1. La5P4F (space group I4, no. 79): r2SCAN+rVV10 elastic stiffness constant C16 -16.1 GPa
2. 6R-TaS2 (space group R3m): r2SCAN+rVV10 incompressibility K 37.9 GPa
3. Cs2OsBr2F4 (space group Fmmm): r2SCAN+rVV10 cell volume per atom 23.7 Å³ per atom
4. LaAu11Al (space group C2/m): r²SCAN N(E_F) including spin-orbit coupling 0.29 per eV per atom
5. CaY4Sb5 (space group Immm, no. 71): r2SCAN+rVV10 (remark: metallic, and in good metals electrons carry most of the heat) K/G 1.91, v_l 4.26 km/s, transverse sound velocity 2.37 km/s, average speed of sound 2.64 km/s, Debye temperature 253 K, minimal lattice thermal conductivity (k_min) 0.52 W/(m K)
6. Na2Be2Si3O9 (space group Pnma): r²SCAN elastic stiffness constant C44 49.1 GPa, elastic stiffness constant C55 66.1 GPa, elastic stiffness constant C66 28.4 GPa
7. MgInBi2 (space group P4/mmm, no. 123): r2SCAN+rVV10 EFG tensor eigenvalue V_zz for Mg -0.25 ×10²¹ V/m², Mg quadrupolar asymmetry parameter η_Q 0.00, Mg NQCC (absolute value) 1.21 MHz, maximum magnesium nuclear quadrupole resonance (NQR) frequency 0.364 MHz, EFG tensor eigenvalue V_zz for In 0.28 ×10²¹ V/m², In quadrupolar asymmetry parameter η_Q 0.00
8. V5Ru6Ge (space group P2/m, no. 10): r²SCAN logarithmic volume derivative of the magnetic moment 2.56, incompressibility K 259 GPa
9. LiIn3As2Se2 (space group P-4m2): r2SCAN+rVV10 effective mass of holes in the a–b plane 0.47 m_0, c-axis hole mass m_h,c 1.0 m_0
10. TiV2O7 (space group Pa-3, no. 205): r²SCAN average net Bader charge per Ti atom 2.43 e, average net Bader charge per V atom 2.32 e, average net Bader charge per O atom -1.01 e
11. Y2Ni4CuGe3 (space group P-4m2, no. 115): r²SCAN cell volume per atom 15.5 Å³ per atom
12. RaSrBr4 (space group R-3m, no. 166): r2SCAN+rVV10 electron effective mass in the ab plane 0.32 m_0, electron mass parallel to the c-axis 0.33 m_0